DFT results

r2SCAN predicts that a (10-12)-oriented surface of Ir1 Ni1 O6 Pt1 (P-31c) (outermost layer half a layer of O, subsurface 2 O, half a layer of O and PtIr) has a work function of 6.74 eV.
r2SCAN with HSE06 band edges predicts that the point defect Si(i) in Mg1 Si1 Sr1 (Pnma) (in the growth that favours it most) (remark: further charges may be stable) has a formation energy with Fermi level in mid gap of 2.46 eV.
HSE06 gives Ti(i) migration in gallium arsenide (charge state +2, unpaired electrons: 2) a migration barrier (in all three dimensions) of 1.39 eV.
r2SCAN with HSE06 band edges gives the point defect F(O) in M-terbium tantalate (site 8f at 0.16 0.29 0.66, in the growth that favours it most) a formation energy with Fermi level at valence band top (charge +1) of -3.45 eV, a formation energy with Fermi level at valence band top (charge 0) of 0.94 eV and a formation energy with Fermi level at valence band top (charge -1) of 6.32 eV.